DFT results

formula	symmetry	theory	bulk modulus B0 [GPa]	measured
Pr₁₀Ge₆O₂₇	P1	DFT-r2SCAN	121	-
AlRh₂Na	Fm-3m	DFT-r2SCAN	139	-
Cd₄HgS₅	R3m	r2SCAN+rVV10	63	-
WTa₂C₂	Immm	DFT-r2SCAN	298	-
CoSi₃P₃	Cm	DFT-r2SCAN	122	-
Cd₇Mg₈AgTe₁₆	P1	DFT-r2SCAN	38	-
Ni5Pt3O12	R3c	r2SCAN+U	209	-
scheelite-type ThGeO₄	-	DFT-r2SCAN	189	bulk modulus = 184 GPa (scheelite)
Ta35WN18	Cm	DFT-r2SCAN	303	-
ThMnSi	Pnma	DFT-r2SCAN	89	-
InGaTe2	R3m	r2SCAN+rVV10	24	-
NiTi	Pnma	DFT-r2SCAN	152	NiTi (phase not stated): bulk modulus = 140 GPa
YGd₂HO₃ClF	P-3m1	r2SCAN+rVV10	60	-
AuPt₂Ti₅C₄	P-3m1	DFT-r2SCAN	215	-
Al₄SiS₈	F-43m	r2SCAN+rVV10	73	-
YLuCs₂Si₂S₈	P2₁	DFT-r2SCAN	26	-